{"compound": "(101) surface of α-cristobalite SiO2 with 4.9 fluorine atoms per square nanometer", "system": "etch step (*O)3SiF + ClF3(g) → (*O)2SiF2 + *OClF2 (ClF3 breaking the Si-O back bond), simulation cell of 1.63 nm²", "method": "r²SCAN+rVV10", "energy of the highest occupied state of the initial slab, referenced to vacuum [eV]": -9.39, "vacuum-referenced lowest unoccupied eigenvalue of the slab prior to the step [eV]": -2.32, "Δμ⊥ per cell (initial surface → TS, outward positive) [e Å]": 0.34}
{"compound": "otherwise H-covered Si(001)-2×1", "system": "reaction SnCl2(g) → SnCl2* (addition to dangling bonds; the Sn atom bridges the two sites) at the two atoms of one dimer (bare Si and bare Si), 2.36 nm² cell", "method": "r²SCAN+rVV10", "remark": "its k-points omit Γ, so the gap may be too wide", "energy of the slab's highest occupied state with respect to vacuum prior to reaction [eV]": -5.15, "lowest unoccupied eigenvalue of the slab prior to the step (E_vac = 0) [eV]": -3.98}
{"compound": "adsorbate-free amorphous HfO2", "system": "reaction SiMe3(NMe2) → SiMe3* + NMe2* (dissociative adsorption), in-plane supercell area of 1.19 nm²", "method": "r²SCAN+rVV10", "remark": "one patch of a glass that a learned potential made", "energy of the slab's highest occupied state with respect to vacuum prior to reaction [eV]": -7.09, "lowest unoccupied eigenvalue of the slab prior to the step (E_vac = 0) [eV]": -2.84, "change in the cell's outward dipole (with the products adsorbed, from the surface before the step) [e Å]": 0.25}
{"compound": "Ge(111) surface with each topmost Ge atom bonded to one H atom", "system": "etch step (*Ge)3GeH + HF(g) + H2O(g) → (*Ge)3GeF + H2(g) + H2O(g) (HF replacing H, with H2O as the proton's relay), simulation cell of 1.25 nm²", "method": "r²SCAN+rVV10", "remark": "its k-points omit Γ, so the gap may be too wide", "energy of the highest occupied state of the initial slab, referenced to vacuum [eV]": -4.69, "vacuum-referenced lowest unoccupied eigenvalue of the slab prior to the step [eV]": -3.21, "highest occupied eigenvalue of the reacted slab, referenced to the vacuum level, with no gas-phase products present [eV]": -4.99}
{"compound": "β-Si3N4(0001) with 6.0 NH2 and 6.0 NH per nm²", "system": "etch step (*N)2(*NH)Si(CH3) + HF(g) + H2O(g) → (*N)2(*NH)SiF + CH4(g) + H2O(g) (HF replacing CH3, with H2O as the proton's relay), 1.50 nm² cell", "method": "r²SCAN+rVV10", "energy of the highest occupied state of the initial slab, referenced to vacuum [eV]": -4.31, "vacuum-referenced lowest unoccupied eigenvalue of the slab prior to the step [eV]": -0.57, "highest occupied eigenvalue of the reacted slab, referenced to the vacuum level, with no gas-phase products present [eV]": -4.51, "slab LUMO energy vs. vacuum after reaction, with any gas-phase product removed [eV]": -0.61}
{"compound": "Si0.5Ge0.5(100), with OH on each dimer's Si and H on its Ge, on alternate sides of the row", "system": "etch step (*Ge)2(*GeH)Si(OH) + HBr(g) → (*Ge)2(*GeH)SiBr + H2O(g) (HBr replacing OH), at the Si that starts bonded to O at 1.66, Ge at 2.39, Ge at 2.39 and Ge at 2.46 Å, whose 1.66 Å bond breaks, 1.22 nm² cell", "method": "r²SCAN+rVV10", "remark": "its k-points omit Γ, so the gap may be too wide; one random arrangement of the alloy", "energy of the highest occupied state of the initial slab, referenced to vacuum [eV]": -4.73, "vacuum-referenced lowest unoccupied eigenvalue of the slab prior to the step [eV]": -3.24, "highest occupied eigenvalue of the reacted slab, referenced to the vacuum level, with no gas-phase products present [eV]": -4.91}